DFT results

RPBE predicts that Ag diffusion along the Σ5 (210)[001] symmetric tilt grain boundary in fcc Rh (remark: the same calculation in r2SCAN missed its lab check) has an E_m of the substitutional Ag–Rh vacancy pair along [001] of 1.58 eV, an E_m of the substitutional Ag–Rh vacancy pair along [12̄0] of 1.77 eV, an Ag interstitial(cy) migration barrier along [001] of 1.44 eV and an Ag interstitial(cy) migration barrier along [12̄0] of 1.94 eV.
PBEsol gives Ag diffusion along the Rh(111)/Al-terminated α-Al₂O₃(0001) coincidence interface (3:1 surface unit cells, twist angle 30°, in-plane strain in Al₂O₃ of -2.2% and -2.2%) (remark: the same calculation in r2SCAN missed its lab check; an idealized interface; the cell's two interfaces act on each other across the thin layer) an E_m of the substitutional Ag–Rh vacancy pair along [1̄01] of 1.81 eV and an E_m of the substitutional Ag–Rh vacancy pair along [12̄1] of 1.81 eV.